compound; space group; functional; remark; formation energy [eV/atom]
LaAlGe2; Cmcm; r²SCAN+SOC; doubtful: it includes the strain energy of another functional's geometry; -0.56
Ti3Zr3N; P1; BEEF-vdW; -; -0.47
Co5Cu2; C2/m; PET-OMat-S (machine-learned potential); -; 0.09
Sc4PAsBiSb; Imma; r2SCAN meta-GGA; -; -1.27
Bi3Mg3Ga2; Fmmm; AM05; doubtful: it includes the strain energy of another functional's geometry; -0.05
PuAs; Fm-3m; DFT (PBEsol); -; -1.12
Fe2WV; P4/mmm; HSE06 hybrid DFT; doubtful: it includes the strain energy of another functional's geometry; 0.59
Al2GaAs3; Cmc2_1; LAK; doubtful: it includes the strain energy of another functional's geometry; -0.54